First-principles data

r²SCAN + spin-orbit coupling gives VNiIr2 (space group P4/mmm) a magneto-crystalline anisotropy energy density K<sub>MCA</sub> of 1.18 MJ/m³, a magnetocrystalline anisotropy energy of 0.095 meV per magnetic atom and a magnetic polarization J (spin only) of 0.07 T.

r²SCAN + spin-orbit coupling predicts that orthorhombic Ga<sub>6</sub>Ir<sub>5</sub>Co (space group Cmmm) has a magneto-crystalline anisotropy energy density K<sub>MCA</sub> of 0.095 MJ/m³ and a magnetocrystalline anisotropy energy of 0.097 meV per magnetic atom.

r²SCAN + spin-orbit coupling predicts that orthorhombic Pt<sub>3</sub>Fe<sub>13</sub> (space group Amm2) has a magneto-crystalline anisotropy energy density K<sub>MCA</sub> of 1.08 MJ/m³, a magnetocrystalline anisotropy energy of 0.11 meV per magnetic atom, an anisotropy field of 1.2 T, a magnetic hardness parameter κ of 0.53 and an upper limit of the energy product of 975 kJ/m³.

r²SCAN + spin-orbit coupling gives rhombohedral Sn<sub>2</sub>Rh<sub>4</sub>Mn (space group R-3m) a magneto-crystalline anisotropy energy density K<sub>MCA</sub> of 0.26 MJ/m³ and a magnetocrystalline anisotropy energy of 0.19 meV per magnetic atom.

r²SCAN + spin-orbit coupling gives rhombohedral GdNaTe<sub>2</sub> (space group R-3m) a magneto-crystalline anisotropy energy density K<sub>MCA</sub> of 0.19 MJ/m³ and a magnetocrystalline anisotropy energy of 0.15 meV per magnetic atom.

r²SCAN + spin-orbit coupling gives Mn2NiSi (space group I-4m2) a magneto-crystalline anisotropy energy density K<sub>MCA</sub> of -0.020 MJ/m³ and a magnetocrystalline anisotropy energy of -0.0030 meV per magnetic atom.

r²SCAN + spin-orbit coupling gives tetragonal AuMnHf<sub>2</sub> (space group P4/mmm) a magneto-crystalline anisotropy energy density K<sub>MCA</sub> of 1.30 MJ/m³ and a magnetocrystalline anisotropy energy of 0.60 meV per magnetic atom.

r²SCAN + spin-orbit coupling gives orthorhombic NiVB<sub>3</sub> (space group Cmcm) a magneto-crystalline anisotropy energy density K<sub>MCA</sub> of 0.0049 MJ/m³ and a magnetocrystalline anisotropy energy of 0.0012 meV per magnetic atom.

r²SCAN + spin-orbit coupling gives tetragonal FeCr<sub>4</sub>Nb<sub>5</sub> (space group P4/mmm) a magneto-crystalline anisotropy energy density K<sub>MCA</sub> of 0.077 MJ/m³ and a magnetocrystalline anisotropy energy of 0.014 meV per magnetic atom.

r²SCAN + spin-orbit coupling gives monoclinic SnCrSr<sub>2</sub>O<sub>6</sub> (space group C2/m) a magneto-crystalline anisotropy energy density K<sub>MCA</sub> of 0.016 MJ/m³ and a magnetocrystalline anisotropy energy of 0.012 meV per magnetic atom.

r²SCAN + spin-orbit coupling gives tetragonal Pt<sub>12</sub>NiCo<sub>3</sub> (space group P4/mmm) a magneto-crystalline anisotropy energy density K<sub>MCA</sub> of 0.73 MJ/m³, a magnetocrystalline anisotropy energy of 0.26 meV per magnetic atom, an anisotropy field of 3.4 T, a magnetic hardness parameter κ of 1.74 and an upper limit of the energy product of 60 kJ/m³.

r²SCAN + spin-orbit coupling predicts that NbCoB (space group P-62m) has a magneto-crystalline anisotropy energy density K<sub>MCA</sub> of -0.34 MJ/m³ and a magnetocrystalline anisotropy energy of -0.071 meV per magnetic atom.

r²SCAN + spin-orbit coupling gives rhombohedral NbCr<sub>3</sub>S<sub>8</sub> (space group R-3m) a magneto-crystalline anisotropy energy density K<sub>MCA</sub> of 0.0032 MJ/m³ and a magnetocrystalline anisotropy energy of 0.0015 meV per magnetic atom.

r²SCAN + spin-orbit coupling gives tetragonal Ni<sub>6</sub>MnMo (space group P4/mmm) a magneto-crystalline anisotropy energy density K<sub>MCA</sub> of -0.39 MJ/m³ and a magnetocrystalline anisotropy energy of -0.11 meV per magnetic atom.

r²SCAN + spin-orbit coupling predicts that Ni2Pt9In (space group P4/mmm) has a magneto-crystalline anisotropy energy density K<sub>MCA</sub> of 0.56 MJ/m³ and a magnetocrystalline anisotropy energy of 0.31 meV per magnetic atom.

r²SCAN + spin-orbit coupling predicts that hexagonal CrHf<sub>6</sub>Te<sub>2</sub> (space group P-62m) has a magneto-crystalline anisotropy energy density K<sub>MCA</sub> of 0.63 MJ/m³ and a magnetocrystalline anisotropy energy of 0.74 meV per magnetic atom.

r²SCAN + spin-orbit coupling predicts that rhombohedral Co<sub>8</sub>MgY<sub>3</sub> (space group R3m) has a magneto-crystalline anisotropy energy density K<sub>MCA</sub> of 0.48 MJ/m³, a magnetocrystalline anisotropy energy of 0.067 meV per magnetic atom, an anisotropy field of 1.9 T, a magnetic hardness parameter κ of 1.21 and an upper limit of the energy product of 82 kJ/m³.

r²SCAN + spin-orbit coupling gives tetragonal Sn<sub>2</sub>CoSc<sub>2</sub> (space group I4<sub>1</sub>/amd) a magneto-crystalline anisotropy energy density K<sub>MCA</sub> of 0.084 MJ/m³ and a magnetocrystalline anisotropy energy of 0.053 meV per magnetic atom.

r²SCAN + spin-orbit coupling gives tetragonal Ga<sub>3</sub>VTi<sub>4</sub> (space group I4/mcm) a magneto-crystalline anisotropy energy density K<sub>MCA</sub> of -0.0084 MJ/m³ and a magnetocrystalline anisotropy energy of -0.0066 meV per magnetic atom.

r²SCAN + spin-orbit coupling predicts that tetragonal Al<sub>2</sub>PdIrFe<sub>2</sub>Ti<sub>2</sub> (space group P-4m2) has a magneto-crystalline anisotropy energy density K<sub>MCA</sub> of 0.45 MJ/m³ and a magnetocrystalline anisotropy energy of 0.15 meV per magnetic atom.

r²SCAN + spin-orbit coupling predicts that Mg2VSbO6 (space group R3) has a magneto-crystalline anisotropy energy density K<sub>MCA</sub> of -0.16 MJ/m³ and a magnetocrystalline anisotropy energy of -0.11 meV per magnetic atom.

r²SCAN + spin-orbit coupling gives tetragonal FeYBC (space group P4/nmm) a magneto-crystalline anisotropy energy density K<sub>MCA</sub> of -1.06 MJ/m³ and a magnetocrystalline anisotropy energy of -0.33 meV per magnetic atom.

r²SCAN + spin-orbit coupling predicts that trigonal FeYSbO<sub>6</sub> (space group P312) has a magneto-crystalline anisotropy energy density K<sub>MCA</sub> of 1.53 MJ/m³, a magnetocrystalline anisotropy energy of 1.1 meV per magnetic atom, an anisotropy field of 9.2 T, a magnetic hardness parameter κ of 3.31 and an upper limit of the energy product of 35 kJ/m³.

r²SCAN + spin-orbit coupling predicts that V6AuGe (space group Pm-3) has a magneto-crystalline anisotropy energy density K<sub>MCA</sub> of -0.15 MJ/m³ and a magnetocrystalline anisotropy energy of -0.018 meV per magnetic atom.